Computed values

Within PW91, cubic trisodium antimonate [P4̄3n, No. 218] (under biaxial strain of +2% in the (111) plane, other dimensions fixed) is found to have an effective mass of electrons of 0.44 m₀.

zinc-blende aluminum monophosphide [F4̄3m, No. 216] (ε_biax = +2% in the (111) plane) was studied in PBEsol, where its strain energy per atom equals 9.132 meV/atom and its avg. in-plane stress (+ = tension) equals 3.537 GPa.

Within r²SCAN, orthorhombic Mg1 O3 Zn2 [Imm2, No. 44] (under 10 GPa) is found to have a d_max from O to its first coordination shell of 1.943 Å and a volume change of -5.958 %.

Within PET-OMat-S (machine-learned potential), orthorhombic Al1 Co1 Rh1 Ti1 [Pmmm, No. 47] is found to have a volume per atom of 13.5 Å³/atom.

Within PET-OMat-S (machine-learned potential), Nb2C [Fd-3m] is found to have a volume per atom of 14.4 Å³/atom.

tetragonal Al1 Ga1 P2 [P4̄m2, No. 115] was studied in PBEsol, where its elastic stiffness c33 equals 131.1 GPa and its elastic stiffness c44 equals 62.88 GPa.

trigonal C5 Si4 Sn1 [P3m1, No. 156] was studied in SevenNet-l3i5 (machine-learned potential), where its lowest ω_opt(Γ) (< 0 if imaginary) equals 96.52 cm^-1.

Within LDA, AgAuS [Cmcm] is found to have a ΔHf of 0.04 eV per atom.

rock-salt HfC [Fm-3m] was studied in LDA, where its volume per atom equals 11.9 Å³/atom.

monoclinic Al1 N2 Sc1 [C2/m, No. 12] (+3% [010]/[100] shear strain) was studied in MACE-MPA-0+D3(BJ) (machine-learned potential), where its strain energy per atom equals 3.287 meV/atom and its stress in shear equals 3.577 GPa.

Within PBE, GaN [P63/mmc] is found to have an ε(0) of 67.9. Experiment gives GaN (hexagonal, P63mc) a static permittivity of 9 (298 K).

orthorhombic Hf1 Si4 Ta2 Zr1 [Pmm2, No. 25] was studied in MS2 (remark: doubtful: it includes the strain energy of another functional's geometry), where its ΔHf equals -0.28 eV per atom.

Within PBE, trigonal Cd2 Hg2 S3 Te1 [P3m1, No. 156] is found to have a volumetric mass density of 6.094 g/cc, an average nearest-neighbor distance of 2.618 Å, a length of lattice vector a of 4.336 Å, a unit-cell parameter c of 14.22 Å and an average Hg-site bond length (4 nearest neighbors) of 2.624 Å.

rhombohedral C1 N4 Ta5 [R3̄m, No. 166] (under 4.5 GPa) was studied in PBEsol, where its volume per atom equals 10.5 Å³/atom.

rhombohedral Co7 Mo3 W3 [R3m, No. 160] (uniaxial strain ε = +1% along [0001]) was studied in PBEsol, where its length of lattice vector a equals 4.677 Å, its unit-cell parameter c equals 25.54 Å, its volumetric mass density equals 12.89 g/cc, its average nearest-neighbor distance equals 2.468 Å, its minimum first-shell distance around Mo equals 2.633 Å and its d_max from Mo to its first coordination shell equals 3.000 Å.

trigonal Br2 Cl1 Cu1 Na2 [P3m1, No. 156] was studied in PET-OMAD-S (machine-learned potential), where its ΔHf equals -1.17 eV per atom.